DFT results

Crystal  Symmetry  System  Method  Defect formation energy [eV]
Nb4W2RuCu  R-3m  neutral tungsten vacancy defect (Vac(W)), 32-atom supercell, referenced to the pure elements  PBEsol  1.5